Calculated properties

When (CH3)3CNH2 adsorbed on Ru(0001) precovered with 1.9 (MeCp) per nm² (1.59 nm² cell) is calculated with rev-vdW-DF2 (remark: this method missed its lab check on clean surfaces), the adsorption energy E_ads (negative = bound) is -1.12 eV.

When Al(N(CH3)2)3 adsorbed on Al-terminated θ-CuAl2(001) precovered with 2.2 Me-amd per nm² (1.83 nm² cell, Me-amd: N,N'-dimethylacetamidinate) is calculated with RPBE//rev-vdW-DF2 (remark: the same calculation in rev-vdW-DF2 missed its lab check on clean surfaces; the layer rearranges into a higher form than its reference, and a lower one may exist; the layer has a lower arrangement that the search missed), the adsorption energy E_ads (negative = bound) is 1.17 eV and the adsorption energy relative to that on the clean surface (positive = destabilized) is 2.24 eV.

When SiHCl3/Si-terminated Mo3Si(110) with an Mo precoverage of 17.7 nm⁻² (surface cell area 1.35 nm²) is calculated with r2SCAN+rVV10//rev-vdW-DF2 (remark: the same calculation in rev-vdW-DF2 missed its lab check on clean surfaces; an adsorbed state may be short-lived; it may split as it lands), the adsorption energy E_ads (negative = bound) is -1.39 eV and the adsorption energy relative to that on the clean surface (positive = destabilized) is -0.87 eV.

When HNMe2 adsorbed on Si(111), with one F on each top Si atom (not dissociated, surface concentration 0.87E14 cm-2) is calculated with r2SCAN+rVV10 (remark: not checked against measurements; an idealized termination), the adsorption energy (negative if bound) is -0.66 eV.

We ran ωB97M-V//r2SCAN+rVV10 on Ru(EtCp)2 adsorbed on bare GaN(10-10) (not dissociated, surface concentration 0.55E14 cm-2) (remark: not checked against measurements; partly dissociated, with a bond stretched by over 18%) and found that its adsorption energy (negative if bound) is -1.97 eV.

We ran RPBE-D3//r2SCAN+rVV10 on W(NtBu)2(NMe2)2 adsorbed on a free monolayer of WSe2 (not dissociated, surface concentration 0.66E14 cm-2) (remark: not checked against measurements) and found that its adsorption energy (negative if bound) is -1.00 eV.

When NH2 on amorphous Si3N4 bearing F and NH at 4.3 and 4.3 per nm², respectively (not dissociated, surface concentration 0.86E14 cm-2) is calculated with HSE06-D3//r2SCAN+rVV10 (remark: not checked against measurements; one small patch, and a learned potential made the glass; the surface is metastable, as it has a lower form; a bond of the surface opens), the adsorption energy (negative if bound) is -1.50 eV.

We ran r2SCAN+rVV10//rev-vdW-DF2 on AlH(CH3)2 on Al/Ir-terminated IrAl(110) with 3.9 preadsorbed Al atoms/nm² (surface cell area 1.02 nm²) (remark: the same calculation in rev-vdW-DF2 missed its lab check on clean surfaces; it may split as it lands) and found that its adsorption energy E_ads (negative = bound) is -2.05 eV.